DFT results

hexagonal lanthana, Al_{La}–V_{O} complex, charge -2, spin 1, on the O site with 4 La at a mean 2.39 Å, about C1 symmetry, nucleus: La with 7 O at 2.32 to 2.78 Å, 3.84 Å from the atom with the most spin by r²SCAN on HSE06 geometries (remark: hardly checked against measurements for such a metal; the ground state is unsure; probably depends on the cell's size; the orbital term is left out, and may be large; the isotropic part lacks core polarization) → ¹³⁹La isotropic hyperfine coupling constant 17.3 MHz, lanthanum-139 axial hyperfine parameter b (with A∥ = a + 2b) -0.33 MHz
HfO2 (Pca21), La on Hf's site next to interstitial H, charge -1, spin 1/2, about C1 symmetry, nucleus: La with 8 O at 2.26 to 3.02 Å and 1 H at 2.34 Å, part of the defect, 2.34 Å from the atom with the most spin by PBEsol on HSE06 geometries (remark: this charge is never the stable one; the electron may be partly the host's own; the isotropic part lacks core polarization) → ¹³⁹La isotropic hyperfine coupling constant -6.55 MHz, lanthanum-139 axial hyperfine parameter b (with A∥ = a + 2b) 4.34 MHz
alpha-aluminum oxide, C_{Al}–La_{Al} complex, charge +2, spin 1/2, about C1 symmetry, nucleus: La with 11 O at 2.14 to 3.05 Å, part of the defect, 2.14 Å from the atom with the most spin by r²SCAN on HSE06 geometries (remark: the isotropic part lacks core polarization) → ¹³⁹La isotropic hyperfine coupling constant 97.5 MHz, lanthanum-139 axial hyperfine parameter b (with A∥ = a + 2b) 76.9 MHz
monoclinic zirconium dioxide (P21/c), La_{Zr}–N_{O} complex, charge -1, spin 1/2, on the O site with 4 Zr at a mean 2.21 Å, about C1 symmetry, nucleus: La with 6 O at 2.24 to 2.46 Å and 1 N at 2.44 Å, part of the defect, 2.44 Å from the atom with the most spin by r²SCAN on HSE06 geometries (remark: this charge is never the stable one; the isotropic part lacks core polarization) → ¹³⁹La isotropic hyperfine coupling constant 186 MHz, lanthanum-139 axial hyperfine parameter b (with A∥ = a + 2b) 72.2 MHz